Calculated properties

Crystal	Method	Remark	ΔE (surface-bond-breaking vs lowest-energy intact configuration) [eV]
Cu2 cluster on H-terminated Si(110) (one H per top Si atom)	r²SCAN+rVV10	this method missed its lab check; reactions weren't searched for, so a lower one may exist	-1.35
a 2-atom Rh cluster on TiN(111), with a full layer of NH in the places of the next N	r²SCAN+rVV10	an idealized termination; this method missed its lab check; reactions weren't searched for, so a lower one may exist	-2.12
Rh_6/SiO2(101) (α-cristobalite, 4.9 Si-CH3 nm⁻²)	r²SCAN+rVV10	this method missed its lab check; reactions weren't searched for, so a lower one may exist	-0.32
Mg_6 cluster supported on a WSe2 monolayer	r²SCAN+rVV10	this method missed its lab check; reactions weren't searched for, so a lower one may exist	-0.99
a 6-atom Rh cluster on θ-TaN(0001), with a full layer of NH in the places of the next N	DFT (PBEsol)	an idealized termination; the same calculation in r2SCAN+rVV10 missed its lab check; reactions weren't searched for, so a lower one may exist	-0.52